Calculated properties

## ZrB2 (zirconium diboride) (space group P6/mmm), F bound to the Zr vacancy
r2SCAN+rVV10 on rescaled r2SCAN geometries results
remark: not checked against measurements
log10 of the vacancies per host atom needed to trap half of the F (100 °C): -43.6
log10 of the vacancies per host atom needed to trap half of the F (400 °C): -24.8
log10 of the vacancies per host atom needed to trap half of the F (800 °C): -16.2